(Nd, Al) co-substituted perovskite BaTiO$_{3}$ (4 Nd on Ba sites and 4 Al on Ti sites per 8 formula units), one quasi-random structure, cell and atomic positions fully optimized by DFT (PBEsol) (remark: not checked against measurements) => excess energy over a mechanical mixture of 0.5 perovskite BaTiO$_{3}$ and 0.5 perovskite NdAlO$_{3}$ 226.1 meV per formula unit